Formula, Symmetry, Case, Theory, Remark, Result
Ca3LaZn8, P3, "neutral Zn vacancy (site 1 of 4), 36-atom cell, from the pure elements", LDA, doubtful: it includes the strain energy of another functional's geometry, formation energy E_f 1.6 eV
SbSe2, P-3m1, "free-standing 2D crystal, thickness 1 layer", HSE06+D3(BJ), -, calculated VBM–CBM gap 0.0 eV